First-principles data

According to r2SCAN, Mo3C2 (Pnma, No. 62) has a shear modulus G of 147 GPa and a Young's modulus of elasticity of 384 GPa.

At the r²SCAN+D4 level, Pr7O8Te2 (R-3m) shows a shear modulus G of 43 GPa and a Young's modulus of elasticity of 115 GPa.

At the r²SCAN+rVV10 level, Hf(SeO3)2 (Pa-3) shows a shear modulus G of 8 GPa and a Young's modulus of elasticity of 24 GPa.

According to r2SCAN, Ti16N17 (P-6m2, No. 187) has a shear modulus G of 194 GPa and a Young's modulus of elasticity of 477 GPa.

At the r²SCAN+rVV10 level, SnZnAgLiTe4 (I-4, No. 82) shows a shear modulus G of 14 GPa and a Young's modulus of elasticity of 37 GPa.

At the r2SCAN level, KSi18C18H12Br (P312) shows a shear modulus G of 35 GPa and a Young's modulus of elasticity of 86 GPa.

At the PBEsol level, ScHf6TaGe16 (C2) shows a shear modulus G of 75 GPa and a Young's modulus of elasticity of 188 GPa.

According to r2SCAN, ThSc2N3 (P-3m1, No. 164) has a shear modulus G of 116 GPa and a Young's modulus of elasticity of 287 GPa.